Calculated properties

gaseous Hf(NMe2)3(OAc), name: (acetato)tris(dimethylamido)hafnium / ωB97M-V//ωB97X-D3(BJ) (remark: the ion is at best metastable) / rms radius of the added electron's orbital at the anion equilibrium geometry 1.8 Å
ZB gallium monoarsenide, B on the Ga site adjacent to Cu on the Ga site (B$_{Ga}$–Cu$_{Ga}$), charge -1, Cs symmetry / RPBE at r2SCAN's lattice / average distance between the defect B and its 4 neighbouring As atoms in a supercell of 64 lattice sites sampled at a single k-point 2.157 Å
the reaction AlH(CH3)2Cl* → AlH(CH3)2* + Cl* on Al-terminated NiAl(100) / optB88-vdW//rev-vdW-DF2 (remark: the same calculation in rev-vdW-DF2 missed its lab check; a bond is so stretched that an adsorbate may be little more than its pieces) / barrier height from the adsorbed reactant to the transition state 0.21 eV
bare monoclinic HfO2(-111), C atom (bonded to 3 H and N; C-N 1.45 Å; one of 7 alike) of intact adsorbed Hf(NMe2)4, coverage 0.76 per nm² / r2SCAN ΔSCF on r2SCAN+rVV10 geometries (remark: not checked against measurements) / carbon 1s core-electron binding-energy shift relative to C bonded to 3 H and N in gaseous Hf(NMe2)4, averaged over 8 such atoms -0.45 eV / initial-state C 1s chemical shift relative to C bonded to 3 H and N in gaseous Hf(NMe2)4, averaged over 8 such sites 0.47 eV / ΔE$_{FS}$(C 1s) vs. ⟨C(3 H, N)⟩ over 8 atoms in Hf(NMe2)4(g) -0.92 eV
α-cristobalite SiO$_2$(101) with a single-silanol density of 4.9 nm⁻², reaction O-Si(SiCl3)Cl2* + glycol → O-Si(SiCl3)Cl(OCH2CH2OH)* + HCl (co-reactant's ligand exchange; following O-H* + Si2Cl6 → O-Si(SiCl3)Cl2* + HCl; the grafted Si is bonded to one O of the surface; SiCl3 = trichlorosilyl), 1.63 nm² cell / transition-state theory on HSE06-D3(BJ)//r2SCAN+rVV10 with a ωB97M-V cluster correction (remark: r2SCAN+rVV10 missed its lab check on barriers; a higher saddle may lie on the way) / lg(k/s⁻¹) for passage over the barrier from the adsorbed state at 300 °C 7.8 / lg(k/s⁻¹) for passage over the barrier from the adsorbed state at 400 °C 8.5
zinc-blende aluminum monophosphide [F$\bar{4}$3m], Sc on the Al site (Sc$_{Al}$) / DD-RSH-CAM / d$_{min}$(Sc–P), q = 0 2.49 Å / distance of the Sc atom from the lattice site, charge 0 0.08 Å
the reaction Rh(MeCp)(chd)* + H* → Rh(chd)* + MeCpH* on Rh(211), MeCpH: 1-methylcyclopentadiene, chd: 1,3-cyclohexadiene / optB88-vdW//rev-vdW-DF2 (remark: the same calculation in rev-vdW-DF2 missed its lab check; an adsorbate's ring lies on the surface, and has nearly left its metal; the saddle is only one stage's, and another may be higher; a lower path, on which other bonds change too, may exist; DFT didn't follow the whole path) / activation energy relative to the separately adsorbed reactants 1.08 eV
hafnium zirconate [Pc], F on the O site adjacent to Ti on the Hf site (F$_{O}$–Ti$_{Hf}$), polar orthorhombic phase, Hf and Zr in alternate (001) planes, charge +2, spin 1/2, on the O site with 1 Hf and 2 Zr at a mean 2.11 Å, about C1 symmetry, nucleus: Zr with 7 O at 2.02 to 2.36 Å, 2.36 Å from the atom with the most spin / hybrid DFT (HSE06) / N↑ − N↓ in the atom's Voronoi cell -0.004 electrons / spin-up minus spin-down s occupation in the atom's PAW sphere -0.001 electrons / N$_d$↑ − N$_d$↓ in the atom's PAW sphere -0.003 electrons
amorphous In-Ga-Zn oxide (In:Ga:Zn = 10:1:1), In atom (bonded to 6 O; 3.80 Å from the defect) at an O vacancy holding one H (charge +1; as H on metal; the missing O was bonded to 4 In; nearest metals In at 2.1 Å, In at 2.1 Å, In at 2.5 Å, In at 2.9 Å and Zn at 3.7 Å) / LAK on r2SCAN geometries (remark: such values missed their lab check, which had only other elements; a learned potential made the glass) / C_Q(¹¹⁵In) 237 MHz
Ta$_4$N$_5$ [I4/m], H$_{i}$ migration, no tunneling, direction unspecified / r2SCAN + harmonic transition-state theory (remark: not checked against measurements) / ratio of the diffusion coefficient of deuterium to that of hydrogen at 100 °C 0.31 / ratio of the diffusion coefficient of deuterium to that of hydrogen at 400 °C 0.48 / ratio of the diffusion coefficient of deuterium to that of hydrogen at 800 °C 0.58
c-[CH(SiI$_2$)CHCHCHCH] adsorbed on Mo$_5$Si$_3$(110) with Si termination / optB88-vdW//rev-vdW-DF2 (remark: the same calculation in rev-vdW-DF2 missed its lab check; some starts fell apart, so it may be short-lived) / formation energy with HI(g), SiH$_4$(g), CH$_4$(g) and H$_2$(g) as reference species 2.01 eV
4H-SiC [P63mc], Be on Si's site next to Mg on Si's site, 4H polytype, charge -1, spin 1/2, on the hexagonal site of Si and the hexagonal site of Si, about C1 symmetry, nucleus: C with 3 Si at 1.86 to 1.91 Å, 5.5 Å from the atom with the most spin / r2SCAN on HSE06 geometries (remark: may be spin-contaminated; in a test radical the isotropic part was over 25% off the all-electron value) / A$_{iso}$(¹³C) -36.1 MHz / b(¹³C) (where A∥ = a + 2b) -15.7 MHz
OH-terminated amorphous InGaZnO$_4$ (6.9 OH nm⁻²), band of the O-H stretch of weakly hydrogen-bonded OH bonded to Ga and In (one mode per cell) at the reacting site after the step O-Si(SiCl3)Cl2* + H2O → O-Si(SiCl3)Cl(OH)* + HCl (earlier: Si2Cl6 binds at O-H and loses Cl as HCl; SiCl3 = trichlorosilyl), 1.2 nm² cell / r2SCAN+rVV10 (remark: one small patch, and a learned potential made the glass; the product may have lower forms) / d$_{avg}$ of the bonds involved in the stretching mode 0.967 Å / Cartesian harmonic force constant k coupling the two atoms along their bond 47.2 eV/Å² / HB length (H...Cl) 2.54 Å
aqueous [Sr(C5H7O2)(OH)(H2O)5], dodecahedral, singlet, ligand bound by 2 carbonyl O; ligand, in any protonation state: acetylacetonate / B3LYP-D4/C-PCM with 12 explicit outer waters / average bond distance between Sr and the ligand's carbonyl O 2.515 Å / average Sr–OH bond length 2.593 Å / mean bond length ⟨Sr–O$_w$⟩ 2.727 Å / number of H-bonds donated to outer-shell waters 8 / number of H-bonds accepted from outer-shell waters 8
gaseous Al(MeCp)Me, name: methyl(methylcyclopentadienyl)aluminium / G0W0@ωB97X-D3(BJ)//ωB97X-D3(BJ) (remark: not checked against measurements) / ionization energy of occupied level 19, counted from the highest, degenerate levels grouped 24.1 eV / ionization energy of occupied level 20, counted from the highest, degenerate levels grouped 27.3 eV
Cr segregated at the Σ5 (310)[001] symmetric tilt grain boundary in bcc Mo, one solute atom per 0.78 nm² / DFT (PBEsol) (remark: only its sign in r2SCAN was checked against measurements) / free-surface minus interface segregation energy per solute atom (Rice-Wang, negative = embrittling), with the most stable site on either fracture surface 0.09 eV